MoP in P-6m2, free-standing (11-20) slab, 1.13 nm thick,, 7-atomic-layer slab, ordered F adsorption on the top side at a coverage of 5.6 × 10¹⁴ atoms/cm², conduction along [0001] at 300 K by PBEsol on rescaled r2SCAN geometries (remark: not checked against measurements; functionals differ widely on its moments) -> ballistic conductance per width 8.34 G₀/nm, ballistic conductance per cross-sectional area 0.574 ×10¹⁵ S/m², ratio to the bulk's ballistic conductance per area 0.757, ratio to the bulk's conductivity (at the same constant relaxation time) 0.389
OsSi in Pm-3m, free-standing (110) slab, 0.62 nm thick,, conduction along [1-10] at 300 K, 3 atomic planes thick by RPBE on rescaled r2SCAN geometries (remark: not checked against measurements) -> ballistic conductance per width (Fermi level shifted by -0.2 eV) 6.82 G₀/nm, ballistic conductance per width (Fermi level shifted by -0.1 eV) 6.73 G₀/nm, ballistic conductance per width (Fermi level shifted by +0.1 eV) 6.23 G₀/nm, ballistic conductance per width (Fermi level shifted by +0.2 eV) 6.07 G₀/nm
HfN in Fm-3m, free-standing (100) slab, 0.45 nm thick,, conduction along [001] at 300 K, 2 atomic planes thick by RPBE on rescaled r2SCAN geometries (remark: not checked against measurements) -> ballistic conductance per width 7.30 G₀/nm, ballistic conductance per cross-sectional area 1.24 ×10¹⁵ S/m², ratio to the bulk's ballistic conductance per area 1.19, ratio to the bulk's conductivity (at the same constant relaxation time) 0.849
Ni in Fm-3m, free-standing (110) slab, 0.73 nm thick,, conduction along [1-10] at 300 K, 6 atomic planes thick by r2SCAN on rescaled PBEsol geometries (remark: not checked against measurements) -> ballistic conductance per width 14.7 G₀/nm, ballistic conductance per cross-sectional area 1.55 ×10¹⁵ S/m², ratio to the bulk's ballistic conductance per area 0.911, ratio to the bulk's conductivity (at the same constant relaxation time) 0.964, share of the ballistic conductance in the majority spin channel 35 %
CTa in Fm-3m, free-standing (100) slab, 1.34 nm thick,, conduction along [001] at 300 K, 6 atomic planes thick by PBEsol + non-self-consistent spin-orbit coupling on rescaled r2SCAN geometries (remark: not checked against measurements) -> ballistic conductance per width 14.5 G₀/nm, ballistic conductance per cross-sectional area 0.843 ×10¹⁵ S/m², ratio to the bulk's ballistic conductance per area 0.889, ratio to the bulk's conductivity (at the same constant relaxation time) 0.774
W in Im-3m, free-standing (110) slab, 1.12 nm thick,, 5-atomic-layer slab, ordered O adsorption on the top side at a coverage of 7 × 10¹⁴ atoms/cm², conduction along [001] at 300 K by RPBE on rescaled r2SCAN geometries (remark: not checked against measurements) -> ballistic conductance per width 11.6 G₀/nm, ballistic conductance per cross-sectional area 0.794 ×10¹⁵ S/m², ratio to the bulk's ballistic conductance per area 0.882, ratio to the bulk's conductivity (at the same constant relaxation time) 0.604, ratio to the clean film's ballistic conductance (along the same crystal direction) 0.662
Ag in Fm-3m, free-standing (111) slab, 0.71 nm thick,, 3-atomic-layer slab, ordered N adsorption on the top side at a coverage of 6.9 × 10¹⁴ atoms/cm², conduction along [10-1] at 300 K by RPBE on rescaled r2SCAN geometries (remark: not checked against measurements) -> ballistic conductance per width (Fermi level shifted by -0.2 eV) 3.88 G₀/nm, ballistic conductance per width (Fermi level shifted by -0.1 eV) 3.75 G₀/nm, ballistic conductance per width (Fermi level shifted by +0.1 eV) 3.41 G₀/nm, ballistic conductance per width (Fermi level shifted by +0.2 eV) 3.52 G₀/nm
PdSi in Pnma, free-standing 0.61 nm thick (001) film, 8 atomic layers, both faces Si-terminated and cut 0.73 Å above the next Pd layer, 300 K, current along [100] by PBEsol on rescaled r2SCAN geometries (remark: not checked against measurements) -> ballistic conductance per width 2.83 G₀/nm, ballistic conductance per cross-sectional area 0.359 ×10¹⁵ S/m², ratio to the bulk's ballistic conductance per area 0.593, ratio to the bulk's conductivity (at the same constant relaxation time) 0.243